{"compound": "K3AsSe4", "space_group": "Pnma", "method": "r2SCAN+rVV10", "bulk modulus divided by modulus of rigidity": 1.79, "longitudinal acoustic velocity [km/s]": 3.03, "transverse acoustic velocity [km/s]": 1.71, "average speed of sound [km/s]": 1.91, "Debye temperature (Θ_D) [K]": 180, "κ_min [W/m·K]": 0.36}
{"compound": "Tl2(C2H2O4)(C2O4)", "space_group": "P21/c", "method": "r2SCAN+rVV10", "bulk modulus divided by modulus of rigidity": 2.22, "longitudinal acoustic velocity [km/s]": 3.07, "transverse acoustic velocity [km/s]": 1.63, "average speed of sound [km/s]": 1.82, "Debye temperature (Θ_D) [K]": 235, "κ_min [W/m·K]": 0.66}